Nb4SnC2Bi (P-6m2) | r2SCAN | colour CIELAB (L*): 78 | colour CIELAB (a*): -2 | colour CIELAB (b*): 4 | colour CIELAB (C*): 5
Ir$_2$Y$_2$Zn$_{15}$ (R-3m) | r2SCAN | colour CIELAB (L*): 82 | colour CIELAB (a*): 2 | colour CIELAB (b*): 6 | colour CIELAB (C*): 6
Al$_{12}$Ca$_2$Pt$_7$ (P-6) | r2SCAN | colour CIELAB (L*): 79 | colour CIELAB (a*): 1 | colour CIELAB (b*): 7 | colour CIELAB (C*): 7
LaPdCu4 (F-43m) | r2SCAN | colour CIELAB (L*): 79 | colour CIELAB (a*): -3 | colour CIELAB (b*): 4 | colour CIELAB (C*): 5
UNi₂Ru (No. 123) | r2SCAN | colour CIELAB (L*): 78 | colour CIELAB (a*): 3 | colour CIELAB (b*): -6 | colour CIELAB (C*): 7
Rb2AgCl2F2 (I4/mmm) | r2SCAN | colour CIELAB (L*): 33 | colour CIELAB (a*): -2 | colour CIELAB (b*): -4 | colour CIELAB (C*): 4
LaPdAu2Zn2 (Cmmm) | r2SCAN | colour CIELAB (L*): 77 | colour CIELAB (a*): 7 | colour CIELAB (b*): 8 | colour CIELAB (C*): 10
CoNbPt$_2$ (P4/mmm) | r2SCAN | colour CIELAB (L*): 82 | colour CIELAB (a*): 0.00 | colour CIELAB (b*): -1 | colour CIELAB (C*): 1
Ag$_6$CaGe$_2$ (P4/mmm) | r2SCAN | colour CIELAB (L*): 82 | colour CIELAB (a*): -4 | colour CIELAB (b*): 2 | colour CIELAB (C*): 4
IrCu4Zn5 (P4/mmm) | r2SCAN | colour CIELAB (L*): 83 | colour CIELAB (a*): 4 | colour CIELAB (b*): 9 | colour CIELAB (C*): 10
Ir$_{12}$Si$_7$Sr$_2$ (P-3) | r2SCAN | colour CIELAB (L*): 77 | colour CIELAB (a*): 1 | colour CIELAB (b*): 3 | colour CIELAB (C*): 3
Y3RhGa3Ge2 (P-62m) | r2SCAN | colour CIELAB (L*): 77 | colour CIELAB (a*): 1 | colour CIELAB (b*): -3 | colour CIELAB (C*): 3